## Cu_i point defect near the interface of a-SiO2 on a-InGaZnO4, depth of 0.2 Å in amorphous InGaZnO4 from interface 2, 4 O neighbor(s) in charge state +3, 2 O neighbor(s) in charge state +1
r²SCAN results
remark: one site in one model; the glass itself may hold the carrier; not converged with the cell's size
thermodynamic charge-state transition energy (+2/+1) measured from the valence band top of amorphous InGaZnO4: 1.27 eV

## C_O with added F near the a-HfO2/a-InGaZnO4 interface, 0.9 angstroms inside the InGaZnO4 (amorphous) from interface 1
HISS results
remark: one site in one model; one charge is only metastable; the glass itself may hold the carrier; includes a wider rearrangement of the stack; the same calculation in HSE06 missed its lab check
thermodynamic charge-state transition energy (0/-1) measured from the valence band top of amorphous InGaZnO4: 4.03 eV